SevenNet-l3i5+D3(BJ) (machine-learned potential) gives MoSeTe in P-6m2 an elastic constant C44 of 6.47 GPa.
r2SCAN gives omega-Ta in P6/mmm an elastic constant C44 of -4.40 GPa.
MACE-MPA-0 (machine-learned potential) predicts that FeVB in P-62m has an elastic constant C44 of 159.4 GPa, a νH of 0.249, a polycrystalline longitudinal sound velocity of 7.474 km s⁻¹, a polycrystalline transverse sound velocity of 4.323 km s⁻¹ and a Debye temperature from elastic constants of 681.1 K.
PET-MAD-S 1.6 (machine-learned potential) gives AuPt in R-3m an elastic constant C44 of 19.78 GPa, a νH of 0.409, a polycrystalline longitudinal sound velocity of 3.394 km s⁻¹, a polycrystalline transverse sound velocity of 1.329 km s⁻¹ and a Debye temperature from elastic constants of 176.8 K.
LDA predicts that L12 TiZn3 in Pm-3m has an elastic constant C44 of 101.5 GPa, a νH of 0.300, a polycrystalline longitudinal sound velocity of 5.292 km s⁻¹, a polycrystalline transverse sound velocity of 2.827 km s⁻¹ and a Debye temperature from elastic constants of 394.6 K.
PET-MAD-S 1.6 (machine-learned potential) predicts that ThGeSe in I4/mmm has an elastic constant C44 of 61.11 GPa, a νH of 0.248, a polycrystalline longitudinal sound velocity of 4.324 km s⁻¹, a polycrystalline transverse sound velocity of 2.504 km s⁻¹ and a Debye temperature from elastic constants of 285.8 K.
SevenNet-0 (machine-learned potential) predicts that Ni3CuFe8 in P-3m1 has an elastic constant C44 of 24.85 GPa, a νH of 0.371, a polycrystalline longitudinal sound velocity of 3.784 km s⁻¹, a polycrystalline transverse sound velocity of 1.713 km s⁻¹ and a Debye temperature from elastic constants of 253.9 K.
PBE+D3(BJ) gives ordered InTe0.5Se0.5 in R3m an elastic constant C44 of 9.90 GPa.
PBEsol predicts that GaBaGeH in P3m1 has an elastic constant C44 of 41.72 GPa, a νH of 0.190, a polycrystalline longitudinal sound velocity of 4.203 km s⁻¹, a polycrystalline transverse sound velocity of 2.600 km s⁻¹ and a Debye temperature from elastic constants of 310.9 K.
GFN1-xTB (tight binding) predicts that Al3PAs2 in P3m1 (in the unit cell of Ga3PAs2) has an elastic constant C44 of 23.80 GPa, a νH of 0.243, a polycrystalline longitudinal sound velocity of 4.987 km s⁻¹, a polycrystalline transverse sound velocity of 2.906 km s⁻¹ and a Debye temperature from elastic constants of 335.1 K.
MACE-MPA-0+D3(BJ) (machine-learned potential) gives ordered Sc0.8Al0.2N in R-3m an elastic constant C44 of 155.8 GPa, a νH of 0.207, a polycrystalline longitudinal sound velocity of 10.10 km s⁻¹, a polycrystalline transverse sound velocity of 6.135 km s⁻¹ and a Debye temperature from elastic constants of 918.1 K.
PET-OMAD-S+D3(BJ) (machine-learned potential) predicts that AlY2Sc2N5 in R3m has an elastic constant C44 of 139.2 GPa, a νH of 0.219, a polycrystalline longitudinal sound velocity of 8.472 km s⁻¹, a polycrystalline transverse sound velocity of 5.084 km s⁻¹ and a Debye temperature from elastic constants of 741.3 K.
MACE-MPA-0 (machine-learned potential) gives HgMg2S2Se in P3m1 an elastic constant C44 of 11.59 GPa, a νH of 0.367, a polycrystalline longitudinal sound velocity of 4.037 km s⁻¹, a polycrystalline transverse sound velocity of 1.852 km s⁻¹ and a Debye temperature from elastic constants of 210.3 K.
PBEsol gives Heusler Ru2AlTi an elastic constant C44 of 102.3 GPa, a νH of 0.308, a polycrystalline longitudinal sound velocity of 6.569 km s⁻¹, a polycrystalline transverse sound velocity of 3.460 km s⁻¹ and a Debye temperature from elastic constants of 481.8 K.
PET-OMat-S (machine-learned potential) gives AlGa4P2Sb3 in R3m an elastic constant C44 of 28.53 GPa, a νH of 0.252, an estimated Vickers hardness (empirical correlation) of 4.743 GPa, a polycrystalline longitudinal sound velocity of 4.530 km s⁻¹, a polycrystalline transverse sound velocity of 2.608 km s⁻¹ and a Debye temperature from elastic constants of 289.7 K.
PET-OMat-S (machine-learned potential) gives Co6TiGe3Si3 in P-6m2 an elastic constant C44 of 103.5 GPa, a νH of 0.243, a polycrystalline longitudinal sound velocity of 6.799 km s⁻¹, a polycrystalline transverse sound velocity of 3.960 km s⁻¹ and a Debye temperature from elastic constants of 566.1 K.